DFT results

At the r2SCAN+rVV10 level, a neutral missing Mn atom in K$_4$MnCl$_6$ [Im$\bar{3}$m] (44-atom host supercell, chemical potentials taken from the elemental phases) shows a defect formation enthalpy ΔH$_f$ of 4.81 eV. According to DFT-r2SCAN, a neutral missing B atom in Ca$_2$Rh$_6$B [Fm$\bar{3}$m] (36-atom host supercell, chemical potentials taken from the elemental phases) has a defect formation enthalpy ΔH$_f$ of 2.68 eV. At the MACE-MPA-0 (machine-learned potential) level, a neutral Na-on-K antisite (site 1 of 2) in K2NaGaI4 [P2/m] (32-atom cell, from the pure elements) shows a defect formation enthalpy ΔH$_f$ of 0.48 eV. At the DFT-PBEsol level, a neutral Rh interstitial in ZrRhAl$_5$ [P4/mmm] (28-atom host supercell, chemical potentials taken from the elemental phases) shows a defect formation enthalpy ΔH$_f$ of -1.40 eV. According to DFT-PBEsol, a neutral missing Ni atom in Ta$_2$Pd$_9$Ni [P4/mmm] (48-atom host supercell, chemical potentials taken from the elemental phases) has a defect formation enthalpy ΔH$_f$ of 0.58 eV. At the SevenNet-0 (machine-learned potential) level, a neutral missing Ge atom (site 1 of 2) in ordered Sn$_{0.25}$Ge$_{0.75}$O$_2$ [P2/m] (48-atom host supercell, chemical potentials taken from the elemental phases) shows a defect formation enthalpy ΔH$_f$ of 11.53 eV. According to DFT-PBEsol, a neutral interstitial O atom in SrPd$_2$ZnGa [I$\bar{4}$m2] (25-atom host supercell, chemical potentials taken from the elemental phases) has a defect formation enthalpy ΔH$_f$ of -2.34 eV. At the r2SCAN+D3(BJ)+SOC level, a neutral interstitial N atom in Sr$_2$PtPd$_3$Si$_4$ [C222] (30-atom host supercell, chemical potentials taken from the elemental phases) (remark: doubtful: it includes the strain energy of another functional's geometry) shows a defect formation enthalpy ΔH$_f$ of -0.16 eV. At the PET-OMat-S (machine-learned potential) level, a neutral Ho vacancy in HoCu2Si2 [I4/mmm] (25-atom cell, from the pure elements) shows a defect formation enthalpy ΔH$_f$ of 4.03 eV. At the SOGGA level, a neutral missing W atom (next to 8 W) in NbW$_4$Mo [P3m1] (36-atom host supercell, chemical potentials taken from the elemental phases) (remark: doubtful: it includes the strain energy of another functional's geometry) shows a defect formation enthalpy ΔH$_f$ of 4.77 eV. According to DFT-HSE06, a neutral Pd-on-Mg antisite defect in MgPd$_2$Ga [Fm$\bar{3}$m] (32-atom host supercell, chemical potentials taken from the elemental phases) (remark: doubtful: it includes the strain energy of another functional's geometry) has a defect formation enthalpy ΔH$_f$ of 0.65 eV. According to vdW-DF2, a neutral Pd vacancy (site 2 of 2) in Pt12Pd3Ga [P4/mmm] (32-atom cell, from the pure elements) (remark: doubtful: it includes the strain energy of another functional's geometry) has a defect formation enthalpy ΔH$_f$ of -0.95 eV. According to MACE-MPA-0 (machine-learned potential), a neutral interstitial C atom in TiTaCu [P4/nmm] (24-atom host supercell, chemical potentials taken from the elemental phases) has a defect formation enthalpy ΔH$_f$ of -0.93 eV. At the r2SCAN-L level, a neutral missing Hf atom (next to 6 Te) in ordered Hf$_{0.5}$Zr$_{0.5}$SeTe [P3m1] (48-atom host supercell, chemical potentials taken from the elemental phases) (remark: doubtful: it includes the strain energy of another functional's geometry) shows a defect formation enthalpy ΔH$_f$ of 4.48 eV. According to DFT-HSE06, a neutral Ga-on-P antisite defect (site 3 of 3) in Ga$_6$NP$_3$As$_2$ [Pm] (24-atom host supercell, chemical potentials taken from the elemental phases) (remark: doubtful) has a defect formation enthalpy ΔH$_f$ of 2.57 eV. According to DFT-PBEsol, a neutral missing Ga atom in BaCa$_2$Zn$_2$Ga$_2$ [R$\bar{3}$m] (28-atom host supercell, chemical potentials taken from the elemental phases) has a defect formation enthalpy ΔH$_f$ of 1.49 eV. According to r2SCAN+SOC, a neutral C vacancy in Hf3NbCN2 [Imm2] (35-atom cell, from the pure elements) (remark: doubtful: it includes the strain energy of another functional's geometry) has a defect formation enthalpy ΔH$_f$ of 1.35 eV. According to PET-OMAD-S (machine-learned potential), a neutral Ca-on-Rh antisite defect in CaRh$_2$B$_2$ [Fddd] (30-atom host supercell, chemical potentials taken from the elemental phases) has a defect formation enthalpy ΔH$_f$ of 4.08 eV. According to rVV10, a neutral missing Pt atom (next to 6 Se) in Nb$_2$Pt$_3$S$_8$Se$_2$ [P$\bar{3}$m1] (45-atom host supercell, chemical potentials taken from the elemental phases) has a defect formation enthalpy ΔH$_f$ of 2.49 eV. At the optPBE-vdW level, a neutral missing Hf atom (site 1 of 2) in Hf$_2$TiMo$_3$N$_6$ [P1] (36-atom host supercell, chemical potentials taken from the elemental phases) (remark: doubtful: it includes the strain energy of another functional's geometry) shows a defect formation enthalpy ΔH$_f$ of 3.72 eV. At the DFT-r2SCAN level, a neutral Pd-on-Zn antisite defect in RhPdZnGa [P4mm] (32-atom host supercell, chemical potentials taken from the elemental phases) shows a defect formation enthalpy ΔH$_f$ of 0.70 eV. According to r2SCAN+D3(BJ), a neutral missing Pt atom in MgScPtCu [F$\bar{4}$3m] (32-atom host supercell, chemical potentials taken from the elemental phases) has a defect formation enthalpy ΔH$_f$ of 3.03 eV. At the DFT-PBEsol level, a neutral Y-on-Sc antisite defect in Y$_5$Sc$_3$As$_8$ [R$\bar{3}$m] (32-atom host supercell, chemical potentials taken from the elemental phases) shows a defect formation enthalpy ΔH$_f$ of -0.34 eV. According to PET-MAD-S 1.6 (machine-learned potential), a neutral missing Mg atom (site 2 of 3) in SrMg$_5$ [P4/mmm] (Mg-rich limit, 54-atom supercell) has a defect formation enthalpy ΔH$_f$ of 0.76 eV. According to PET-OMat-S (machine-learned potential), a neutral missing Si atom in ordered Ge$_{0.875}$Si$_{0.125}$ [P2$_1$/m] (Ge-rich limit, 64-atom supercell) has a defect formation enthalpy ΔH$_f$ of 2.42 eV. According to DFT-PBEsol, a neutral Ca vacancy (17-fold site) in Ca3Mg3In8 [C2/m] (28-atom cell, from the pure elements) has a defect formation enthalpy ΔH$_f$ of 2.01 eV. According to PET-OMAD-S+D3(BJ) (machine-learned potential), a neutral missing Ag atom (site 2 of 2) in LiAg$_3$Br$_4$ [I$\bar{4}$2m] (32-atom host supercell, chemical potentials taken from the elemental phases) has a defect formation enthalpy ΔH$_f$ of 0.26 eV. According to r2SCAN+rVV10, a neutral interstitial B atom in Ti$_3$GaN$_2$ [P6$_3$/mmc] (48-atom host supercell, chemical potentials taken from the elemental phases) has a defect formation enthalpy ΔH$_f$ of 1.25 eV. According to MACE-MPA-0 (machine-learned potential), a neutral W vacancy (site 1 of 2) in W2Ir5Pt [Amm2] (32-atom cell, from the pure elements) has a defect formation enthalpy ΔH$_f$ of 2.49 eV. At the DFT-PBEsol level, a neutral missing P atom (site 2 of 3) in ordered GaP$_{0.875}$As$_{0.125}$ [Fmm2] (32-atom host supercell, chemical potentials taken from the elemental phases) (remark: doubtful) shows a defect formation enthalpy ΔH$_f$ of 3.35 eV. At the DFT-PBEsol level, a neutral missing Zn atom (site 1 of 3) in Sc$_4$IrZn$_3$ [P4/mmm] (32-atom host supercell, chemical potentials taken from the elemental phases) shows a defect formation enthalpy ΔH$_f$ of 1.50 eV. At the vdW-DF3-opt1 level, a neutral Au interstitial in SrAuF$_4$ [I4/mcm] (24-atom host supercell, chemical potentials taken from the elemental phases) (remark: doubtful: it includes the strain energy of another functional's geometry) shows a defect formation enthalpy ΔH$_f$ of 1.52 eV.